Calculated properties

## BaHf(PO4)2 in P-3
r2SCAN meta-GGA results
mean on site force constant (Ba): 61 N/m
mean on site force constant (Hf): 424 N/m
mean on site force constant (P): 1031 N/m
mean on site force constant (O): 346 N/m

## Sc4TiN4 in I4/m, #87
r2SCAN meta-GGA results
mean on site force constant (Sc): 228 N/m
mean on site force constant (Ti): 178 N/m
mean on site force constant (N): 190 N/m

## CsC4O3N2H4I in P-1, #2
r2SCAN meta-GGA results
mean on site force constant (Cs): 24 N/m
mean on site force constant (C): 872 N/m
mean on site force constant (O): 467 N/m
mean on site force constant (N): 802 N/m
mean on site force constant (H): 228 N/m
mean on site force constant (I): 24 N/m

## Ta2O5 in Pmmn, #59
r2SCAN meta-GGA results
mean on site force constant (Ta): 526 N/m
mean on site force constant (O): 242 N/m

## KIn(SeO3)2 in Pnma, #62
r2SCAN meta-GGA results
mean on site force constant (K): 48 N/m
mean on site force constant (In): 248 N/m
mean on site force constant (Se): 554 N/m
mean on site force constant (O): 227 N/m

## CaMg2VF8 in Cmmm, #65
r²SCAN+U results
mean on site force constant (Ca): 188 N/m
mean on site force constant (Mg): 178 N/m
mean on site force constant (V): 256 N/m
mean on site force constant (F): 114 N/m

## Sr3Al2N4 in Pnna
r2SCAN meta-GGA results
mean on site force constant (Sr): 113 N/m
mean on site force constant (Al): 333 N/m
mean on site force constant (N): 198 N/m

## Rb2CaMnF6 in Fm-3m
r²SCAN+U results
mean on site force constant (Rb): 32 N/m
mean on site force constant (Ca): 184 N/m
mean on site force constant (Mn): 176 N/m
mean on site force constant (F): 73 N/m